Calculated properties

DFT (PBEsol) gives ordered PbZr0.5Ti0.5O3 (P4/mmm) a hole mass (harmonic mean over directions) of 0.432 m_e.
DFT (PBEsol) predicts that Ca4Bi2O (I4/mmm) ((100)-plane biaxial strain: +4.5%) has a hole mass (harmonic mean over directions) of 0.157 m_e, an energy relative to the unstrained cell of 29.75 meV/atom and a mean in-plane stress, positive in tension of 3.886 GPa.
BEEF-vdW gives C3H9Br2ISe (C2/c) (remark: doubtful) a hole mass (harmonic mean over directions) of 4.119 m_e.
PBEsol+D3 predicts that C6H3Cl2NO2 (P2_1/m) (4 GPa) has a hole mass (harmonic mean over directions) of 3.322 m_e.
DFT (PBEsol) gives rutile SnO2 (P42/mnm) (-3% biaxial strain in the (100) plane) a hole mass (harmonic mean over directions) of 2.521 m_e, an energy relative to the unstrained cell of 17.66 meV/atom and a mean in-plane stress, positive in tension of -7.728 GPa.
rVV10 predicts that C3H20N4Se10 (Fmm2) (remark: doubtful) has a hole mass (harmonic mean over directions) of 2.604 m_e.
r2SCAN meta-GGA gives Rb3AuGe4 (Pmmn) (at the lattice parameters of Cs3AuGe4) (remark: doubtful) a hole mass (harmonic mean over directions) of 0.578 m_e.
optPBE-vdW predicts that K2LiBi (Cmcm) has a hole mass (harmonic mean over directions) of 1.431 m_e, a shear modulus (Hill average) of 8.18 GPa, a Young's modulus (Hill average) of 20.55 GPa, a Poisson's ratio (Hill average) of 0.256 and a longitudinal speed of sound in a polycrystal of 2.770 km/s.
DFT (PBEsol) gives Mg2LaZnAs3 (P6_3/mmc) (at the lattice parameters of Mg2LaZnP3) (remark: doubtful: the gap is so narrow that the bands may be inverted) a hole mass (harmonic mean over directions) of 0.188 m_e.
optB88-vdW predicts that ordered Mg0.25Cd0.75S0.625Se0.375 (P3m1) has a hole mass (harmonic mean over directions) of 0.400 m_e.
MS1 predicts that Ba2AlO3Br (P4/nmm) has a hole mass (harmonic mean over directions) of 1.545 m_e.
r2SCAN meta-GGA predicts that GaAl4AsSb4 (Imm2) (at 2 GPa) has a hole mass (harmonic mean over directions) of 0.197 m_e.